Computed values

silicon-I was studied in PET-OMat, on slabs that it relaxed and DFT didn't, where its mean surface energy γ of the equilibrium morphology, with slab geometries optimised by an ML potential alone equals 1.38 J/m², its Wulff area fraction of the predominant crystal form, from slabs optimized solely with a machine-learned interatomic potential equals 48 %, its equilibrium crystal shape (ECS) flatness with MLFF-only slab relaxation equals 1, its elongation of the equilibrium crystal habit, based on surface slabs optimised with a machine-learned potential alone equals 1 and its equilibrium morphology sphericity from slabs optimized solely with a machine learning force field equals 0.97.